DFT results

We ran DFT-r2SCAN on LiCuZrS$_{3}$ in P2$_{1}$/m and found that its energy offset between the first and second valence bands is 0.26 eV.